Al2NiSi [P-3m1]; r2SCAN meta-GGA; cell volume per atom: 15 Å³/atom